Crystal & System & Theory & Remark & O K-edge absorption onset at a cross section of 0.25 Mb [eV] & Spectral centroid E_c of the oxygen K-edge absorption in the range 528 to 548 eV [eV] & Photon energy of the 1st of 3 absorption maxima at the oxygen K edge [eV] & O K-edge XAS peak position (peak 2 of 3) [eV] & E_peak (O K-edge absorption, peak 3 of 3) [eV] \\
\hline
amorphous InGaZnO_x (In/Ga/Zn molar ratio 4/2/3) & O atom (neighbours Ga at 2.04 Å (which has 5 O), Zn at 2.06 Å (4 O), In at 2.11 Å (4 O), In at 2.26 Å (6 O); 2.77 Å from the defect) at an O vacancy (charge +2; the missing O was bonded to 1 In, 1 Ga and 1 Zn; nearest metals In at 2.3 Å, Zn at 2.7 Å, Zn at 2.7 Å, Ga at 3.2 Å and Ga at 3.4 Å), smeared by 1 eV, energy axis anchored to the peak position measured for ZnO & r2SCAN with a full core hole & such values missed their lab check; a learned potential made the glass; includes a lasting rearrangement of the glass & 530.64 & 538.59 & 534.5 & 541.2 & 544.0 \\